{"compound": "Mg6Pd8PbAs", "space_group": "P2/m, no. 10", "method": "MS-B86bl", "remark": "doubtful: it includes the strain energy of another functional's geometry", "formation energy [eV per atom]": -0.62}
{"compound": "CaSnC2O6", "space_group": "R-3, no. 148", "method": "LDA", "hole mass (harmonic mean over directions) [m_e]": 2.376, "shear modulus (Hill average) [GPa]": 25.71, "Young's modulus (Hill average) [GPa]": 70.21, "elastic constant C11 [GPa]": 159.4, "elastic constant C12 [GPa]": 80.17}
{"compound": "Zr2RuNiBi2", "space_group": "I-42d, no. 122", "method": "GGA-PBEsol", "bulk modulus [GPa]": 130}
{"compound": "Zr3P4", "space_group": "I-43d, no. 220", "method": "LDA", "formation energy [eV per atom]": -1.23}